Calculated properties

Compound	System	Functional	Remark	ΔE_ads relative to the clean surface (positive = weaker adsorption) [eV]
CHOH(ads) on Mo(110) precovered with cyclopentadienyl (Cp) groups at 2.3 per nm²	surface cell area 1.75 nm²	RPBE//rev-vdW-DF2	the same calculation in rev-vdW-DF2 missed its lab check on clean surfaces; an adsorbed state may be short-lived; the clean surface's cell may differ in width	0.23